Computed values

Task: estimate the HSE result for Mo(Al) in alpha-alumina (R3̄c) (charge +2, spin 1/2, about C1 symmetry, nucleus: Al with 6 O at 1.85 to 1.98 Å, 3.57 Å from the atom with the most spin) (remark: the isotropic part lacks core polarization).
Answer: ²⁷Al isotropic hyperfine coupling constant 7.62 MHz and ²⁷Al dipolar hyperfine coupling b (A_∥ = a_iso + 2b) 1.01 MHz

Q: What does HSE give for Tc on Al's site in wurtzite AlN (P63mc) (charge -2, spin 2, about Cs symmetry, nucleus: Al with 4 N at 1.82 to 1.91 Å, 3.01 Å from the atom with the most spin, mean of 2 alike) (remark: the isotropic part lacks core polarization)?
A: The ²⁷Al isotropic hyperfine coupling constant is 3.39 MHz and the ²⁷Al dipolar hyperfine coupling b (A_∥ = a_iso + 2b) is 0.46 MHz.